First-principles data

Compound & Case & Method & Remark & Metastable E(2-/3-) - E_VBM [eV] & Metastable E_CBM - E(2-/3-) [eV] \\
\hline
ferroelectric orthorhombic HfO2 & indium atom occupying a hafnium lattice site & DFT-HSE06 & some electrons of In_Hf(-3) may be the host's own; the host may rearrange around In_Hf(-3) & 5.25 & 0.83 \\